gaseous GaMe(NHtBu) (name: (tert-butylamido)(methyl)gallium) was studied in binary-encounter-Bethe (BEB) theory on G0W0 levels//ωB97X-D3(BJ) (remark: not checked against measurements), where its electron-impact ionization rate coefficient (Maxwellian electrons, kT = 2 eV) equals 8.5e-16 m³/s, its electron-impact ionization rate coefficient (Maxwellian electrons, kT = 3 eV) equals 5.5e-15 m³/s, its electron-impact ionization rate coefficient (Maxwellian electrons, kT = 5 eV) equals 3.1e-14 m³/s and its electron-impact ionization rate coefficient (Maxwellian electrons, kT = 10 eV) equals 1.5e-13 m³/s.
The (V_P–H_i) defect complex in cubic GaP (charge 0, atom: Ga with 3 P at 2.38 to 2.56 Å and 1 Ga at 2.81 Å, 2.0 Å from the defect) was studied in DFT (r2SCAN) (remark: the vacancy's electrons may be shared out unevenly), where its Bader charge of Ga (ground state) equals 0.55 e and its change in the Bader charge of Ga (from the perfect crystal) equals -0.25 e.
A loss peak (mostly the Si-H stretch of SiH bonded to three Si) in the infrared difference spectrum (after less before, reacting groups only, field normal to the surface, 20 cm-1 line width) of the step Ga(CH3)3(g) → Ga(CH3)2* + CH3* (at two bonded surface atoms (bare Si and bare Si)) on otherwise hydrogen-terminated Si(110) surface (1.3 nm² supercell) was studied in r2SCAN+rVV10 (remark: not checked against measurements; the product may have lower forms), where its infrared intensity lost (per cell, as that of one line of the same height) equals 14 km/mol.
Within PBEsol on rescaled r2SCAN geometries, a free-standing 1.12 nm thick (111) film of RuAl in Pm-3m (13 atomic layers, both faces Al-terminated, with 6.5 F atoms/nm² adsorbed in an ordered layer on the top face) (remark: this method missed its lab check on elements' work functions) is found to have a work function (mean of the top and bottom faces) of 5.03 eV.
A Zn atom (bonded to 4 O; 3.40 Å from the defect) at interstitial H (charge -1; as H on metal; nearest metals Zn at 1.7 Å, Ga at 1.7 Å, Ga at 2.7 Å, Zn at 2.8 Å and Zn at 3.1 Å) in a-Ga-Zn-O (cation ratio Ga:Zn = 1:2) was studied in DFT (r2SCAN) (remark: such values missed their lab check; a learned potential made the glass; usually not the lowest form at this charge), where its quadrupole coupling C_Q of ⁶⁷Zn equals 21.6 MHz and its field-gradient asymmetry η equals 0.45.
An In atom (bonded to 5 O; 3.95 Å from the defect) at an O vacancy (charge 0; the missing O was bonded to 1 In and 3 Zn; nearest metals Zn at 1.5 Å, Zn at 2.0 Å, Zn at 2.4 Å, In at 2.5 Å and Zn at 3.1 Å) in a-In-Zn-O (cation ratio In:Zn = 1:5) was studied in DFT (r2SCAN) (remark: not checked against measurements; a learned potential made the glass; with the core hole its sign may differ), where its initial-state In 1s binding-energy shift (relative to its element's mean in the defect-free film) equals 0.55 eV and its initial-state In 1s binding-energy shift (relative to the same atom without the defect) equals 0.04 eV.
Within RPBE//rev-vdW-DF2, C2H6(ads) → C2H5(ads) + H(ads) on Al-terminated NiAl(100) (remark: not checked against measurements) is found to have a reaction energy (each species adsorbed separately) of -0.33 eV.
Within rev-vdW-DF2//r2SCAN+rVV10, the reaction CH3(g) + H* → CH4(g) (abstraction by a radical) at a surface In atom on H-precovered InN(0001) (3/4 ML H, 1.30 nm² supercell) (remark: not checked against measurements; its electronic state is in doubt) is found to have a reaction energy (from the separated reactants to the separated products) of -2.39 eV, a reaction energy (from the separated reactants to the adsorbed products, before desorption) of -2.61 eV and a desorption energy of the gaseous product of 0.22 eV.